Computed values

Compound, Symmetry, Case, Functional, Remark, Result, measured
SnZnCa, -, "(001)-oriented film, about 8 Å thick (on the ordered crystal's own axes), with Cd for the outermost Ca", r2SCAN meta-GGA, -, electron work function 3.95 eV, -
magnesium sesquicarbide (Mg₂C₃), "C2/m, no. 12", "antimony substitutional on magnesium (Sb_Mg), 1 in 24", r2SCAN meta-GGA, -, a-axis lattice constant 4.782 angstrom; unit-cell parameter b 4.707 angstrom; cell parameter along the c axis 5.121 angstrom; average distance from the dopant site to its 6 nearest neighbors 2.518 angstrom; volume change per atom 2.339 %, -
CuY₂As₂, "P6₃/mmc, no. 194", "(11-20) slab, 4.1 Å film", DFT-LDA, -, electron work function 3.92 eV, -
tetragonal silver thiogallate, -, "nickel substitutional on silver (Ni_Ag), 1 in 8", HSE06 hybrid DFT, -, computed largest gap near EF 1.822 eV; computed occupied-unoccupied gap 1.822 eV; net spin magnetization integrated over the cell 1 μB; largest local magnetic moment (spin contribution) 0.948 μB, "undoped AgGaS2 (chalcopyrite, I-42d): band gap = 2.64 eV (298 K, direct)"
NiPt₂Si₄, "R-3m, no. 166", "neutral silicon monovacancy (V_Si) (9-fold site), 28-atom cell, from the pure elements", DFT (PBEsol), -, E_f 2.04 eV, -
Ti5MoC4Si2, P3m1, "Ga substituting for Si (next to 3 Mo and 3 Ti), 1 in 8", r2SCAN meta-GGA, -, a-axis lattice constant 3.066 angstrom; cell parameter along the c axis 17.64 angstrom; average distance from the dopant site to its 6 nearest neighbors 2.698 angstrom; volume change per atom 0.372 %, -
MoPtNi2, I4/mmm, -, DFT (PBEsol), -, incompressibility 270 GPa, -
ordered Cd₀.₅Zn₀.₅S, "Pmc2₁, no. 26", "(110) slab, 6.8 Å film", r2SCAN meta-GGA, -, surface formation energy 0.42 J/m², -
AlCo₆Fe₅, "Immm, no. 71", "(001) slab, 17.9 Å film", r2SCAN meta-GGA, -, magnetic moment 2.03 Bohr magnetons per atom, -
In₂Pd₇Ba₃, "C2/m, no. 12", "(100) slab, 4.7 Å film", r2SCAN+SOC, -, electron work function 2.92 eV, -
Ti3TaSn2, P-3m1, "(10-10) surface, 8.1 Å film", DFT (PBEsol), -, electronic density of states near the Fermi level (within about 0.2 eV) 1.147 states/eV per atom, -
AgLi₂AsS₄, "I-42m, no. 121", -, r2SCAN meta-GGA, -, heat of formation -0.70 eV atom⁻¹, -
Pt₃Fe, "P4/mmm, no. 123", "titanium substitutional on platinum (Ti_Pt) (site 2 of 2), 1 in 24", DFT (PBEsol), -, energy of substitution -2.10 eV, -
Sc₄O₅, "I4/m, no. 87", "(001) slab, 4.3 Å film", HSE06 hybrid DFT, -, ionization potential 2.81 eV, -
SnSbAs2, R3m, "Bi substituting for Sn, 14.3% Bi", rVV10, -, electronic density of states near the Fermi level (within about 0.4 eV) 0.447 states/eV per atom, -
SnMn₃C, "Pm-3m, no. 221", "boron substitutional on carbon (B_C), 1 in 7", PBEsol+DMFT, -, largest long-lived d-shell local moment in the paramagnetic state 1.327 μB; largest instantaneous d-shell moment m_inst 2.291 μB, -
Ga4Al4P5As3, Pmm2, "neutral P-on-Ga antisite (site 2 of 4), 32-atom cell", r2SCAN meta-GGA, doubtful, net spin magnetization integrated over the cell 0.220 μB; largest local magnetic moment (spin contribution) 0.028 μB, -
rock salt strontium sulfide, -, "(001) slab, 9.0 Å film", DFT-LDA, -, E_vac − E_CBM 2.37 eV, -
SnCdGe₂O₆, "C2/c, no. 15", "(001) slab, 10.5 Å film", HSE06 hybrid DFT, -, E_vac − E_CBM 3.53 eV, -
InAl2NP2, Imm2, -, DFT (PBEsol), -, heat of formation -0.52 eV atom⁻¹, -
Ga₂RhSr₆, "P31m, no. 157", "neutral strontium monovacancy (V_Sr) (12-fold site), 27-atom cell, from the pure elements", optB88-vdW, doubtful: it includes the strain energy of another functional's geometry, E_f 1.30 eV, -
α-diniobium carbide, "Pnma, no. 62", -, HSE06 hybrid DFT, -, Debye temperature from elastic constants 583.2 K, "NbC0.5 (alloy, rhombic): Debye temperature = 662 K (calorimetric)"
HgSb₂S₂Cl₂, "C2/m, no. 12", -, DFT (PBEsol), -, S-wave velocity of the polycrystalline material 1.276 km s⁻¹; Debye temperature from elastic constants 142.6 K, -
In₂Pt₃, "P6₃/mmc, no. 194", "germanium substitutional on platinum (Ge_Pt), 1 in 24", DFT (PBEsol), -, energy of substitution 1.09 eV, -